Simulation summary

With PBEsol, we obtain for In3Al3P4As2 (No. 8) (+0.8% biaxial strain in the (010) plane) a volume of 23.9 Å^3/atom.

With PBE, we obtain for ordered Cs0.5Li0.5TaO3 (No. 38) a volume of 13.7 Å^3/atom.

Calculations on ordered PtGe0.25Si0.75 (No. 6) (-2.4% uniaxial strain along [100]) with PET-OMat-S (machine-learned potential) yield a volume of 15.6 Å^3/atom.

With r2SCAN, we obtain for lead zirconium tin oxide (Pb2ZrSnO6) (No. 99) a volume of 14.2 Å^3/atom.